First-principles data

crystal & symmetry & case & method & remark & result \\
\hline
tetragonal intermetallic YHf2Al4 & #139 & biaxially strained by -1.6% in the (001) plane & MACE-MPA-0 (machine-learned potential) & - & energy relative to the unstrained cell 6.560 meV/atom; mean in-plane stress, positive in tension -3.415 GPa \\
21R-silicon carbide & #160 & -3% uniaxial strain parallel to [1-100] & PBEsol & - & energy relative to the unstrained cell 13.85 meV/atom; uniaxial stress, positive in tension -14.24 GPa \\
LaSn & Cmcm & +1.5% shear strain between [100] and [010] & SevenNet-0 (machine-learned potential) & - & energy relative to the unstrained cell 0.212 meV/atom; shear stress 0.141 GPa \\
rhombohedral MgSSeZn & #160 & biaxially strained by +1% in the (10-10) plane & CHGNet 0.3.0+D3(BJ) (machine-learned potential) & - & energy relative to the unstrained cell 0.553 meV/atom; mean in-plane stress, positive in tension 0.419 GPa \\
vysotskite (PdS) & P42/m & +2.4% uniaxial strain along [100] & r2SCAN & - & energy relative to the unstrained cell 3.326 meV/atom; uniaxial stress, positive in tension 2.619 GPa \\
monoclinic MgGeO3 (magnesium metagermanate) & #11 & -3% uniaxial strain parallel to [010] & MACE-MPA-0+D3(BJ) (machine-learned potential) & - & energy relative to the unstrained cell 9.008 meV/atom; uniaxial stress, positive in tension -7.906 GPa \\
Cd2Mg6S5Te3 & P3m1 & +1% biaxial strain in the (0001) plane, other dimensions held & SevenNet-0 (machine-learned potential) & - & energy relative to the unstrained cell 1.731 meV/atom; mean in-plane stress, positive in tension 0.977 GPa \\
orthorhombic CdTiO3 (cadmium titanate) & #33 & biaxially strained by -2.25% in the (010) plane & PET-OMat-S (machine-learned potential) & - & energy relative to the unstrained cell 8.928 meV/atom; mean in-plane stress, positive in tension -5.795 GPa \\
orthorhombic intermetallic NbIrCo2 & #38 & +1% uniaxial strain parallel to [010] & SevenNet-0 (machine-learned potential) & - & energy relative to the unstrained cell 0.640 meV/atom; uniaxial stress, positive in tension 1.554 GPa \\
tetragonal intermetallic Cu2NiSn & #123 & -3% uniaxial strain parallel to [110] & HSE06 & doubtful & energy relative to the unstrained cell 8.059 meV/atom \\
SiO2 & P212121 & -0.5% biaxial strain in the (001) plane & MACE-MPA-0 (machine-learned potential) & - & energy relative to the unstrained cell 0.116 meV/atom; mean in-plane stress, positive in tension -0.248 GPa \\
Ti3Mo5 & P4/mmm & +2.4% biaxial strain in the (110) plane & PBEsol & doubtful & energy relative to the unstrained cell 13.73 meV/atom \\